DFT results

Within PBEsol + Landauer transport, silicon at the Σ11 [1-10](332) symmetrical tilt grain boundary in body-centered cubic tungsten (substituting for W, 1.06 solute atoms per nm²) (remark: the same calculation in r2SCAN missed its lab check on pure metals' clean boundaries; may not be converged) is found to have a specific resistance added to the clean boundary's of -0.18 fΩ m², a specific resistance of 1.36 fΩ m², a mean electron reflection probability of 55.6 % and a Landauer conductance per area of 0.4103 ×10¹⁵ S/m².
Within PBEsol + Landauer transport, B at the Σ9 symmetric tilt GB in fcc Ir with boundary plane (114) and tilt axis [1-10] (interstitial, 0.8 solute atoms per nm²) (remark: the same calculation in r2SCAN missed its lab check on pure metals' clean boundaries; a lower structure may exist; may not be converged) is found to have a specific resistance added to the clean boundary's of -0.018 fΩ m², a specific resistance of 0.525 fΩ m², a mean electron reflection probability of 52.0 % and a Landauer conductance per area of 0.9898 ×10¹⁵ S/m².